Calculated properties

r²SCAN + T-matrix and Boltzmann transport run on beta-SiC, Pd_Si defect, charge state +2, free-carrier scattering neglected (remark: this method missed its lab check on dopants that give free carriers; the defect's scattering is probably a little low; may not be converged in the phonon mesh) finished: κ_lat(300 K) at a defect concentration of 1×10¹⁷ cm⁻³ = 500 W/m-K, phononic thermal conductivity at room temperature with 1 × 10¹⁸ defects per cubic centimeter = 473 W/m-K, κ_lat(300 K) at a defect concentration of 1×10¹⁹ cm⁻³ = 383 W/m-K, κ_latt(300 K) at a defect concentration of 1×10²⁰ cm⁻³ = 206 W/m-K